GaAlAs2 (Cm), +1.6% uniaxial strain along [100], other dimensions held | PW91 | mean electron mass 0.07 m_e
ordered PbS0.5Se0.5 (P4/nmm), biaxially strained by -0.75% in the (001) plane | r2SCAN | mean electron mass 0.16 m_e